Simulation summary

| formula | space group | case | theory | remark | result |
|---|---|---|---|---|---|
| luzonite Ga3AlAs4 | P-43m | Mg on Al's site, an ordered alloy | DD-RSH-CAM + a hydrogenic model with r2SCAN's band mass | this method missed its lab check | acceptor ionization energy (0/-1) 0.04 eV; (0/-1) acceptor level below the conduction band 1.85 eV |
| cubic boron monoarsenide | F-43m, cubic | substitutional antimony impurity at the boron site, net spin moment: 1 μB for charge +1, 0 μB for charge 0 | DFT-r2SCAN | this method missed its lab check | (+1/0) donor level above the valence band 1.03 eV; donor ionization energy (+1/0) 0.34 eV |
| Al7BN8 | Cm | interstitial Si, an ordered alloy | G₀W₀@r2SCAN + r2SCAN relaxation energies | a lower state may be missing; the host's gap may be too narrow; not converged with the cell's size; not checked against measurements | (+2/+1) double donor level above the valence band 3.58 eV; (-1/-2) double acceptor level above the valence band 4.78 eV |
| diamond cubic Si | Fd-3m | In on Si's site next to interstitial O, net spin 1 μB at charge 0 and 0 μB at charge -1 | DD-r2SCAN | the pair isn't bound at some charges | acceptor ionization energy (0/-1) 0.35 eV; (0/-1) acceptor level below the conduction band 0.80 eV |
| galena (lead monosulfide) | - | silicon interstitial defect | DD-RSH-CAM + a hydrogenic model with r2SCAN's band mass | a lower state may be missing; spin-orbit coupling matters here, and is left out; this method missed its lab check | (+2/+1) double donor level above the valence band 0.59 eV; (+2/+1) double donor level below the conduction band 0.00 eV; (+1/0) donor level above the valence band 0.59 eV; donor ionization energy (+1/0) 0.00 eV |
| α-aluminum(III) oxide | R-3c, rhombohedral | molybdenum interstitial defect, net spin moment: 1 μB for charge +1, 0 μB for charge 0 | DFT-HSE06 | - | (+1/0) donor level above the valence band 6.00 eV; donor ionization energy (+1/0) 2.12 eV |
| interstitial B atom located within the sheet of suspended monolayer InSe | - | - | rev-vdW-DF2 | the same atoms are lower as another defect; such values missed their lab check | (+1/0) donor level above the valence band 1.15 eV; donor ionization energy (+1/0) 0.32 eV; (+1/0) charge transition level relative to the vacuum level -5.01 eV; acceptor ionization energy (0/-1) 1.27 eV; (0/-1) acceptor level below the conduction band 0.20 eV; (0/-1) charge transition level relative to the vacuum level -4.89 eV |
| wurtzite ZnO | P63mc | Cu on Zn's site next to Na on Zn's site, in its lowest form at each charge | DD-r2SCAN | not checked against measurements | acceptor ionization energy (0/-1) 1.10 eV; pressure derivative of the (0/-1) level position above the valence-band maximum 0 meV/GPa; d(E_C − E_T)/dp, 0/-1 level 15 meV/GPa |
| Ti atom dissolved interstitially in amorphous AlN | - | ground-state site in each structural model, averaged over models | DFT-r2SCAN | not checked against measurements; a learned potential made the glass; an electronic state is unsure | (+2/+1) double donor level above the valence band 1.26 eV; (+1/0) donor level above the valence band 2.08 eV |
| a-SiOₓ with x = 1.75 and one extra La atom | - | ground-state site in each structural model, averaged over models | DD-PBE0 on r2SCAN geometries | not checked against measurements; the glass is a bond-switching model | (+3/+1) transition level above the valence band 2.89 eV; (+1/0) donor level above the valence band 5.56 eV |
| dysprosium sesquioxide | Ia-3, cubic | argon interstitial defect | DD-RSH-CAM | the carriers may be the host's own; a lower state may be missing; a charge may not be stable; the host's gap may be too wide; this method missed its lab check; 4f levels left out | (-1/-2) double acceptor level above the valence band 6.51 eV; (-1/-2) double acceptor level below the conduction band 0.22 eV |
| β-Si3N4 | P63/m | Al on Si's site next to O on N's site, on the N site with 3 Si neighbours at a mean 1.73 Å, net spin 0 μB at charge 0 and 1 μB at charge -1 | DFT-r2SCAN | one charge is never the lowest (negative U); this method missed its lab check | acceptor ionization energy (0/-1) 4.57 eV; (0/-1) acceptor level below the conduction band 0.42 eV |
| tungstia | P21/c, monoclinic | substitutional nitrogen impurity at the oxygen site, 4e Wyckoff site, 2 W neighbours, mean distance 1.97 Å | DFT-HSE06 | the carriers may be the host's own; a charge may not be stable; the host's gap is unsure; not checked against measurements | (+6/+5) transition level above the valence band 0.34 eV; (+6/+5) transition level below the conduction band 2.83 eV |
| diamond-cubic Ge | Fd-3m | C on Ge's site next to C on Ge's site, net spin 0 μB at charge 0 and 1 μB at charge -1 | DFT-HSE06 | the pair isn't bound at some charges | acceptor ionization energy (0/-1) 0.59 eV; (0/-1) acceptor level below the conduction band 0.20 eV |
| Cl on N's site beside Cl on N's site in free-standing monolayer h-BN | - | - | DFT-HSE06 | the same atoms are lower as another defect; an unsure charge correction; such values missed their lab check | (+2/+1) double donor level above the valence band -0.40 eV; (+2/+1) charge transition level relative to the vacuum level -6.97 eV; (-1/-2) double acceptor level above the valence band 6.31 eV; (-1/-2) charge transition level relative to the vacuum level -0.26 eV |
| zinc monoselenide | - | vacant zinc site next to a vacant zinc site, ground-state configuration in each charge state | DFT-HSE06 | the pair may not be bound; not checked against measurements | (-3/-4) transition level above the valence band 2.25 eV |
| gallium mononitride | - | substitutional scandium impurity at the gallium site next to a vacant nitrogen site, ground-state configuration in each charge state | DFT-HSE06 | the spin is unsure; not checked against measurements | acceptor ionization energy (0/-1) 3.12 eV; pressure derivative of the (0/-1) level position above the valence-band maximum 7 meV/GPa; d(E_C − E_T)/dp, 0/-1 level 31 meV/GPa |
| rutile SnO2 | P42/mnm | P on O's site, net spin 1 μB at charge +4 and 0 μB at charge +3 | DFT-HSE06 | it has rearranged away from the named sites; one charge is never the lowest (negative U); the same atoms are lower as another defect; an unsure charge correction | (+4/+3) transition level above the valence band 2.45 eV; (+4/+3) transition level below the conduction band 0.41 eV |
| Al7GaN8 | Cm, monoclinic | substitutional bismuth impurity at the aluminum site, alloy with ordered site occupancy, 4b crystallographic site with 4 adjacent nitrogen atoms, 1.89 Å away on average | DFT-HSE06 | spin-orbit coupling matters here, and is left out; the host's gap may be too narrow | (+2/+1) double donor level above the valence band 1.88 eV; (+2/+1) double donor level below the conduction band 3.35 eV; (+1/0) donor level above the valence band 2.57 eV; donor ionization energy (+1/0) 2.66 eV |
| cadmium(II) telluride | - | substitutional ruthenium impurity at the cadmium site, total spin moment of 3 μB in the +1 charge state and 4 μB in the 0 charge state, with a metastable structure in the +1 charge state | DD-r2SCAN | a lower electronic state was found | (+1/0) donor level above the valence band 0.22 eV; donor ionization energy (+1/0) 1.58 eV |
| gallium monophosphide | - | substitutional molybdenum impurity at the gallium site, ground-state configuration in each charge state | DFT-HSE06 | not checked against measurements | acceptor ionization energy (0/-1) 1.46 eV; pressure derivative of the (0/-1) level position above the valence-band maximum -7 meV/GPa; d(E_C − E_T)/dp, 0/-1 level -13 meV/GPa |
| cubic scandium sesquioxide | - | substitutional vanadium impurity at the scandium site, at the 24d position, 6 × O at ⟨d⟩ = 2.12 Å | DD-RSH-CAM | less sure for a partly filled d or f shell; the host's gap may be too wide; this method missed its lab check | (+2/+1) double donor level above the valence band 1.78 eV; (+2/+1) double donor level below the conduction band 5.50 eV; (+1/0) donor level above the valence band 2.84 eV; donor ionization energy (+1/0) 4.44 eV; acceptor ionization energy (0/-1) 5.31 eV; (0/-1) acceptor level below the conduction band 1.97 eV |
| beta-gallium sesquioxide | C2/m, monoclinic | substitutional sulfur impurity at the oxygen site, O site type: 3 × Ga at mean 1.91 Å, spin polarization 1 μB at q = +1 and 0 μB at q = 0 | DFT-HSE06 | one charge is never the lowest (negative U) | (+1/0) donor level above the valence band 1.05 eV; donor ionization energy (+1/0) 3.16 eV |
| baddeleyite-type hafnium(IV) oxide | - | substitutional silicon impurity at the hafnium site next to a vacant oxygen site, O site, CN = 3 (Hf), d_avg = 2.08 Å, M = 1 μB (q = +1), 0 μB (q = 0), metastable at q = +1 | DFT-r2SCAN | one charge is never the lowest (negative U); this method missed its lab check | (+1/0) donor level above the valence band 2.65 eV; donor ionization energy (+1/0) 1.93 eV |
| extra rhodium atom in compacted amorphous SiO2 | - | ground-state site in each structural model, averaged over models | DFT-r2SCAN | not checked against measurements; the glass is a bond-switching model | (+2/+1) double donor level above the valence band 1.11 eV; (+1/0) donor level above the valence band 3.51 eV; acceptor ionization energy (0/-1) 4.58 eV |
| YAG (yttrium aluminium garnet) | - | substitutional scandium impurity at the yttrium site | DFT-HSE06 | less sure for a partly filled d or f shell; the carriers may be the host's own; a charge may not be stable; the host's gap may be too narrow | (+2/0) transition level above the valence band 0.54 eV; (+2/0) transition level below the conduction band 5.75 eV; acceptor ionization energy (0/-1) 5.98 eV; (0/-1) acceptor level below the conduction band 0.30 eV |
| Mg_i in a-SiCN:H ([H] = 21 at.%) | - | ground-state site in each structural model, averaged over models | PBEsol on r2SCAN geometries | not checked against measurements; the glass is a bond-switching model; the guest binds to a flaw of the glass in some cells; a charge between them is left out, as it didn't stay on the guest | (+2/0) transition level above the valence band 0.94 eV |
| 4H-carborundum | P63mc, hexagonal | substitutional germanium impurity at the silicon site next to a vacant carbon site, ground-state configuration in each charge state | DD-r2SCAN | not checked against measurements | (+2/+1) double donor level above the valence band 1.76 eV; pressure derivative of the (+2/+1) level position above the valence-band maximum -5 meV/GPa; d(E_C − E_T)/dp, +2/+1 level 8 meV/GPa |
| α-quartz SiO2 | P3221 | C on Si's site next to a vacancy of O, net spin 1 μB at charge +1 and 0 μB at charge 0, in a metastable form at charge +1 | DFT-r2SCAN | one charge is never the lowest (negative U); this method missed its lab check | (+1/0) donor level above the valence band 2.41 eV; donor ionization energy (+1/0) 4.20 eV |
| rhombohedral lanthanum aluminium oxide | R-3c, rhombohedral | substitutional titanium impurity at the aluminum site, ground-state configuration in each charge state | DD-r2SCAN | not checked against measurements | (+1/0) donor level above the valence band 4.47 eV |
| InAl3P4 | P-43m | Cr on In's site, an ordered alloy | r2SCAN with HSE06 band edges | less sure for a partly filled d or f shell; the host's gap may be too narrow; this method missed its lab check | (+1/0) donor level above the valence band 0.77 eV; donor ionization energy (+1/0) 1.63 eV; acceptor ionization energy (0/-1) 1.52 eV; (0/-1) acceptor level below the conduction band 0.88 eV |
| Zr substituting for Pt in free-standing monolayer 1T-PtSe2 | - | - | rev-vdW-DF2 | such values missed their lab check | (+1/0) donor level above the valence band -0.16 eV; donor ionization energy (+1/0) 1.46 eV; (+1/0) charge transition level relative to the vacuum level -6.02 eV |